## copper (Cu) in Fm-3m, no. 225, V on Cu's site at the top of the slip by 1/6[11-2] on (111)
RPBE on r2SCAN geometries results
remark: not checked against measurements
segregation energy at the site closest to the fault plane (negative = bound): -0.004 eV

## clean (110) facet of Mo, reaction Mo(NMe2)4 → Mo(NMe2)3* + NMe2* (Mo(NMe2)4 = tetrakis(dimethylamido)molybdenum) at a full inhibitor layer of (dimethylamino)trimethylsilane (bound by SiMe3(NMe2) → SiC5H14N* + ½ H2; 2.0 per nm²), less one molecule per cell,, 1.54 nm² periodic slab, gas held at 10 Pa
transition-state theory on optB88-vdW//r2SCAN+rVV10 results
remark: not checked against measurements; with estimated vibrations
Arrhenius activation energy referenced to the adsorbed state at 250 °C: 0.14 eV
common logarithm of the forward reaction rate coefficient (per second, from the adsorbed state) at 250 °C: 11.7
log10 of the reverse rate constant in s⁻¹ at 250 °C: 6.9
log10 of the reactive sticking probability at 250 °C: 0.0

## regular O atom (as a self-trapping site) near the interface of amorphous HfO2 on amorphous In3GaZn2O8, interface 2, depth 5.3 Å into a-HfO2, 2 hafnium neighbors
HSE06 results
remark: one site in one model; the glass itself may hold the carrier; the carrier is trapped on other atoms nearby; this method missed its lab check
(+1/0) charge transition level above the VBM of amorphous In3GaZn2O8: 0.68 eV
CTL (+1/0) depth below the a-In3GaZn2O8 CBM: 1.58 eV
(+1/0) charge transition level above the VBM of amorphous HfO2: 0.59 eV
CTL (+1/0) depth below the a-HfO2 CBM: 4.96 eV

## gaseous RuOF2⁺, quartet, cation of: difluorooxoruthenium
r2SCAN-D4//ωB97X-D3(BJ) results
remark: a ground state's spin is unsure
electronic energy of the S = 1/2 state relative to the S = 3/2 state: 0.14 eV

## (001) silicon with a nitrided SiO2 dielectric, model's 79 O atoms bonded to two Si in the amorphous SiO2 in a stack
PBEsol on HSE06 geometries results
remark: atoms' shifts narrowly missed their lab check; one small model of the interface
average initial-state O 1s core-level shift relative to the mean binding energy inside the amorphous SiO2: 0.02 eV
minimum initial-state O 1s core-level shift relative to the mean line inside the amorphous SiO2: -0.31 eV
O 1s ΔBE_max (initial state, vs. a-SiO2 interior mean): 0.34 eV

## non-crystalline In–Ga–Zn oxide with [In]:[Ga]:[Zn] = 2:2:1, Ga atom (bonded to 5 O; 2.55 Å from the defect) at interstitial H (charge +1; as a hydroxyl; nearest metals Ga at 2.4 Å, Zn at 2.5 Å, Ga at 2.5 Å, Ga at 2.8 Å and In at 2.9 Å)
r2SCAN results
remark: such values missed their lab check; a learned potential made the glass; includes a lasting rearrangement of the glass
⁷¹Ga quadrupole coupling constant (C_Q): 15.5 MHz
EFG tensor asymmetry: 0.20

## am-InGaZnO4, Zn atom (bonded to 4 O; 3.06 Å from the defect) at an O vacancy (charge +2; the missing O was bonded to 3 In and 1 Ga; nearest metals Ga at 2.1 Å, In at 2.3 Å, In at 2.4 Å, In at 2.5 Å and Zn at 3.1 Å)
LAK on r2SCAN geometries results
remark: such values missed their lab check; a learned potential made the glass; includes a lasting rearrangement of the glass
⁶⁷Zn NQCC (C_Q): -23.8 MHz

## amorphous carbon-doped silicon oxide (SiCOH) with a methyl/Si molar ratio of two thirds (represented by Si27C18O45H54), reaction Si-O + NH3 → Si-NH2 + H-O of one molecule with one Si-O bond, mean value for 3 representative bonds
r2SCAN+rVV10 results
remark: this method missed its lab check on reaction energies; the glass is a bond-switching model
ΔE_r with respect to the isolated gas molecule and the empty glass host (exothermic if < 0): 0.63 eV

## gas-phase dissociative electron attachment e⁻ + Ir(EtCp)(CO)2 → Ir(CO)2 + EtCp⁻
PBE0-D3(BJ)//ωB97X-D3(BJ) results
remark: not checked against measurements
thermochemical threshold at 0 K: 2.54 eV

## bare TiN(100) surface relative to an amorphous Si3N4 surface with NH2 and NH densities of 4.3 and 4.3 nm⁻², initial uptake of (1-ethyl-1,4-cyclohexadiene)(ethylbenzene)ruthenium after the inhibitor ethanol (100 Pa; a layer with a one-molecule gap in each cell wherever it stays), precursor pressure of 10 Pa
transition-state theory on optB88-vdW//r2SCAN+rVV10 (no better than guessing on published processes) results
remark: r2SCAN+rVV10 missed its lab check on sticking probabilities; first steps on ideal surfaces, not a film's selectivity; one patch of a glass that a learned potential made; the limits are for a further step that takes 1 s or no time; the slab has a lower form; this approach missed its lab check on selectivity; uptake on Si3N4 is rough; uptake on TiN(100) may be too low
lower bound on log10 of the TiN(100):Si3N4 uptake-rate ratio at 150 °C: -31.8
lower bound on log10 of the TiN(100):Si3N4 uptake-rate ratio at 250 °C: -25.5
lower bound on log10 of the TiN(100):Si3N4 uptake-rate ratio at 350 °C: -21.2
upper limit of log10 of the uptake rate on TiN(100) over that on Si3N4 at 150 °C: -25.2
upper limit of log10 of the uptake rate on TiN(100) over that on Si3N4 at 250 °C: -21.6
upper limit of log10 of the uptake rate on TiN(100) over that on Si3N4 at 350 °C: -19.0

## SbF4 + F⁺ + 2e⁻ channel in the electron ionization of gas-phase SbF5
ωB97M-V//ωB97X-D3(BJ) results
remark: not checked against measurements
thermochemical threshold at 0 K: 21.57 eV

## hydroxyl-covered monoclinic HfO2(-111) with OH densities of 2.3 nm⁻² (terminal) and 2.3 nm⁻² (bridging), surface O atom (bonded to 2 Hf, and to Al of the adsorbate; 0.7 Å below the adsorbate-free surface's top heavy atom) beside the adsorbed product of the step O-H* + AlEt3 → O-AlEt2* + C2H6, surface coverage 0.76 nm⁻²
PBEsol ΔSCF on r2SCAN+rVV10 geometries results
remark: its lab check passed, but had no case like this; the product may have lower forms
E_B(O 1s) (adsorbate-free surface E_vac = 0, calibrated to one experimental line): 535.26 eV
ΔE_B(O 1s) relative to the substrate line: -0.09 eV

## w-AlN with 25% La on the cation sublattice, ordered as complete columns parallel to c, fully relaxed Al36La12N48 supercell, single-domain
r2SCAN results
remark: not checked against measurements
piezoelectric coefficient e33: 0.75 C/m2
piezoelectric coefficient e31: -0.37 C/m2
piezoelectric coefficient e15: -0.49 C/m2
e31,f piezoelectric coefficient of a substrate-clamped film: -0.56 C/m2

## TiSi2 in Cmcm, Al on Si's site, the 4c Si site whose nearest neighbor is Si at 2.51 Å
r2SCAN results
defect relaxation volume (216-site supercell): 2.3 Å^3
distance from the point-defect atom to the closest silicon atom: 2.53 Å
Q_Bader(Al), defect atom: 1.30 e

## single F adatom on clean AlN(10-10)
PBEsol results
remark: not checked against measurements
adsorption energy referenced to the isolated gas-phase atom (negative if bound): -4.752 eV

## amorphous SiO2 with 4.1 OH/nm², reaction O-H* + SiMe3Cl → O-SiMe3* + HCl (first ligand exchange), 1.45 nm² slab cell
transition-state theory on HSE06-D3(BJ)//r2SCAN+rVV10 results
remark: r2SCAN+rVV10 missed its lab check on barriers; one patch of a glass that a learned potential made; the reference surface relaxed to a lower form
lg(r/s⁻¹) per free surface site, gas → TS, 1 Torr, 200 °C: -5.6
lg(r/s⁻¹) per free surface site, gas → TS, 1 Torr, 300 °C: -4.6
lg(r/s⁻¹) per free surface site, gas → TS, 1 Torr, 400 °C: -3.9
log10 of the surface reaction rate constant in s⁻¹, starting from the adsorbed state, at 100 °C: -7.9
log10 of the surface reaction rate constant in s⁻¹, starting from the adsorbed state, at 200 °C: -3.8
log10 of the surface reaction rate constant in s⁻¹, starting from the adsorbed state, at 300 °C: -1.2

## missing Si atom close to the Si3N4/Si(001) heterointerface, 1.1 Å from interface 2 into the Si, bonds to 2 N and 2 Si
r2SCAN results
remark: one site in one model; includes a wider rearrangement of the stack; not converged with the cell's size; the same calculation in HSE06 missed its lab check
effective correlation energy U_eff at charge state +1: -2.08 eV
effective correlation energy U_eff at charge state 0: 0.80 eV

## In4K in I4/mmm, no. 139, crystal structure from r2SCAN
PBEsol + Boltzmann transport with a constant mean free path results
remark: the same calculation in r2SCAN missed its lab check; the mean Hall coefficient's sign depends on the scattering that is assumed; so anisotropic that a polycrystal's value can lie far from the mean
initial slope dρ_H/dB of the ordinary Hall resistivity for B ∥ a at 295 K (negative if electron-like): 2.12 ×10⁻¹⁰ m³/C
weak-field ordinary Hall constant at 295 K for a c-axis field (positive if hole-like): 2.66 ×10⁻¹⁰ m³/C
ordinary R_H at 295 K (low-field limit, directional average, negative if electron-like): 2.30 ×10⁻¹⁰ m³/C

## HCOOH* + F* → HCOO* + HF* step on the (211) surface of Ir
rev-vdW-DF2 results
remark: not checked against measurements
Δ_rE for separately adsorbed species: -0.35 eV

## amorphous In-Ga-Zn oxide (In:Ga:Zn = 1:3:6), Zn atom (bonded to 3 O; 2.52 Å from the defect) at interstitial H (charge -1; as a hydroxyl; nearest metals Zn at 2.4 Å, Zn at 2.5 Å, Ga at 2.8 Å, Ga at 2.9 Å and Zn at 2.9 Å)
r2SCAN results
remark: such values missed their lab check; a learned potential made the glass; it may ionize in a larger cell; metals trap two of the electrons, and in HSE06 such forms are almost never as stable as charge +1
⁶⁷Zn NQCC (C_Q): -21.0 MHz
EFG tensor asymmetry: 0.31

## amorphous Ga2O3, Ga atom (bonded to 5 O at 1.85 to 2.02 Å), defect-free, quenched sample 3
LAK on r2SCAN geometries results
remark: such values missed their lab check; a learned potential made the glass
⁷¹Ga quadrupole coupling constant (C_Q): -19.8 MHz

## polar orthorhombic HfO2 (space group 29) with cation-site Y at 12.5% and compensating O vacancies on 3.12% of the O sublattice, stress-free, single Hf28Y4O62 special quasirandom structure, lowest-barrier path found without constraints for polarization reversal in 32 formula units
r2SCAN+rVV10 results
volume per cation site at the transition state: 33.81 Å^3
computed bandgap energy (at the transition state): 4.49 eV

## uncovered (0001) face of ruthenium, band of the C-H stretch of CH bonded to two C and Ru (the higher in wavenumber of 2 such; 3 modes per cell) at the reacting site after the step aniline → NHPh* + H* (aniline dissociates at a bond to H), lateral cell size 1.0 nm²
r2SCAN+rVV10 results
remark: not checked against measurements; the product may have lower forms
absolute IR intensity A per cell (E-field perpendicular to the surface): 1.0 km/mol

## the gas-phase reaction Si(CH3)3(OCH3) + Si(OH)2(OSiH3)2 → Si(CH3)3(OSi(OH)(OSiH3)2) + CH3OH, second reactant: a molecular model of a geminal silanol; surface modeled: silica
ωB97X-D3(BJ) results
Δ_rS(298 K, 1 bar): -17.5 J/(mol K)
ΔZPE_rxn: 0.6 kJ/mol